PW6B95-D3(BJ)//ωB97X-D3(BJ) gives the prereaction adduct in the vapor-phase silylation MoCl₄ + SiH₂Cl₂ → Mo(SiHCl₂)Cl₃ + HCl (triplet) (remark: not checked against measurements) a H − H(separated reactants) at 298 K of -17.1 kJ mol⁻¹.